hcp Cd by r²SCAN → room-temperature resistivity 14.1 uOhm cm; vs experimental value: resistivity 6.83 μΩ cm (273 K)